formula & space group & system & functional & remark & result \\
\hline
Ta4PtNi & P4/mcc & - & r2SCAN & - & density of states within about 0.4 eV of the Fermi level 0.808 states/eV per atom \\
trigonal U2PN2 & P-3m1 & Sb at the P position (Sb_P), 1 in every 6 substituted & PBEsol & - & density of states within about 0.4 eV of the Fermi level 1.731 states/eV per atom; spin polarisation near the Fermi level 36.98 %; largest spin moment on one atom 0.710 μB \\
Ba2IrAgC & P4/mmm & neutral C vacancy, 30-atom cell & TM & - & density of states within about 0.4 eV of the Fermi level 0.562 states/eV per atom \\
D019 GaFe3 & P6_3/mmc & Mg at the Fe position (Mg_Fe), 1 in every 18 substituted & r2SCAN & - & density of states within about 0.4 eV of the Fermi level 0.582 states/eV per atom; spin polarisation near the Fermi level -41.42 %; net spin moment of the cell 43 μB; largest spin moment on one atom 2.753 μB \\
rhombohedral AlCr3Hf2 & R-3m & - & rMS-RPBEl & - & density of states within about 0.4 eV of the Fermi level 1.066 states/eV per atom \\
hexagonal CuPd3SrB & P6/mmm & - & HSE06 & - & density of states within about 0.4 eV of the Fermi level 0.237 states/eV per atom \\
BaPt4Al6 & P-6m2 & neutral Al vacancy (12-fold site), 33-atom cell & HSE06 & - & density of states within about 0.4 eV of the Fermi level 0.323 states/eV per atom \\
hexagonal Ti4C2SbP & P-6m2 & Sn at the Sb position (Sn_Sb), 1 in every 4 substituted & r2SCAN & - & density of states within about 0.4 eV of the Fermi level 0.439 states/eV per atom \\
Sn3Ge4Si5 & Cm & In substituting for Sn (next to 2 Ge, 1 Si and 1 Sn), 1 in 6 & PBEsol & doubtful: it relaxed to a cell whose proportions differ from the given one's by over 8% & density of states within about 0.4 eV of the Fermi level 0.115 states/eV per atom \\
trigonal AlPd3Sc2 & P-3m1 & neutral Sc-on-Pd antisite (Sc_Pd) (next to 3 Al, 6 Pd and 5 Sc), 48-atom host supercell & HSE06 & - & density of states within about 0.4 eV of the Fermi level 0.438 states/eV per atom \\
trigonal Rh2CaBa3O9 & P-3m1 & Al at the Rh position (Al_Rh), 1 in every 4 substituted & HSE06 & doubtful: the cell isn't fully relaxed & density of states within about 0.4 eV of the Fermi level 0.079 states/eV per atom; spin polarisation near the Fermi level -72.93 %; net spin moment of the cell 8 μB; largest spin moment on one atom 1.417 μB \\
trigonal IrAg2F6 & P-31m & Pb at the Ag position (Pb_Ag), x_Pb = 16.7% & r2SCAN & doubtful: the cells may differ in a second way, such as a distortion that only some of them made, so their differences needn't come from the stated change & density of states within about 0.4 eV of the Fermi level 0.365 states/eV per atom; spin polarisation near the Fermi level -66.07 % \\
cubic Fe2La & Fd-3m & neutral vacancy on the La sublattice (V_La), 24-atom host supercell & HSEsol & - & density of states within about 0.4 eV of the Fermi level 0.601 states/eV per atom; spin polarisation near the Fermi level -47.64 %; largest spin moment on one atom 2.895 μB \\
CsCl-type cobalt monoaluminide & - & Hf at the Al position (Hf_Al), x_Hf = 6.25% & r2SCAN & - & density of states within about 0.4 eV of the Fermi level 0.512 states/eV per atom \\
monoclinic Sn2Ge3C & Cm & Ga at the Ge position (Ga_Ge) (next to 1 Ge and 3 Sn), 1 in every 18 substituted & PBEsol & - & density of states within about 0.4 eV of the Fermi level 0.107 states/eV per atom \\
tetragonal PdPtHf4 & P4/mmm & Zn at the Pt position (Zn_Pt), 1 in every 4 substituted & HISS & - & density of states within about 0.4 eV of the Fermi level 0.495 states/eV per atom \\
Ti8C2N3 & C2/m & - & r2SCAN & - & density of states within about 0.4 eV of the Fermi level 0.504 states/eV per atom \\
tetragonal CuAgSrGe2 & I-4m2 & Al at the Ge position (Al_Ge), x_Al = 25% & r2SCAN & - & density of states within about 0.4 eV of the Fermi level 0.326 states/eV per atom \\
hexagonal SnPdZr & P6_3/mmc & - & HSE03 & - & density of states within about 0.4 eV of the Fermi level 0.566 states/eV per atom \\
hexagonal Ga2FeZr6 & P-62m & Pb at the Ga position (Pb_Ga), 1 in every 6 substituted & r2SCAN & - & density of states within about 0.4 eV of the Fermi level 0.996 states/eV per atom \\
Sr2Ir4ZnSn3 & P-4m2 & neutral Ir-on-Sn antisite (4-fold site), 30-atom cell & BEEF-vdW & - & density of states within about 0.4 eV of the Fermi level 0.494 states/eV per atom \\
NiAgCu2Al6 & Cm & - & r2SCAN & - & density of states within about 0.4 eV of the Fermi level 0.231 states/eV per atom \\
tetragonal MnGdSi & P4/nmm & - & BEEF-vdW & - & density of states within about 0.4 eV of the Fermi level 0.776 states/eV per atom; spin polarisation near the Fermi level -17.05 %; largest spin moment on one atom 6.907 μB \\
monoclinic Al5Ti & C2/m & - & HSE12s & - & density of states within about 0.4 eV of the Fermi level 0.479 states/eV per atom \\